{"compound": "α′-Ag3In", "system": "Bi dopant on an Ag site, 1 in 24", "method": "r²SCAN", "remark": "doubtful", "substitution energy [eV]": 0.8}
{"compound": "rutile lead dioxide", "system": "Si dopant on a Pb site, 1 in 8", "method": "r²SCAN", "substitution energy [eV]": -4.0}
{"compound": "K2ScRuO6", "space_group": "Fm-3m", "system": "Ba dopant on a K site, 1 in 8", "method": "TPSS", "remark": "doubtful: it includes the strain energy of another functional's geometry", "substitution energy [eV]": -4.2}
{"compound": "CsKCl2F2", "space_group": "I4mm", "system": "Rb dopant on a Cs site, 1 in 5", "method": "HSE06", "substitution energy [eV]": 0.0}